polar o-phase (Pca21) Hf0.5Zr0.5O2 (001) layer between two grounded Mo (001) contacts, 8 cation planes thick, ordered alloy, bcc Mo strained to fit the film, abrupt single-domain model, polarization counted from cubic fluorite, at the interface that the polarization points toward by r2SCAN+rVV10 (remark: not checked against measurements; the electrode is strained by up to 5.6%) -> areal density of contacts from the film's Hf to the electrode's Mo 15.1 per nm², shortest length of contacts from the film's Hf to the electrode's Mo 2.88 Å, mean length of contacts from the film's Hf to the electrode's Mo 3.34 Å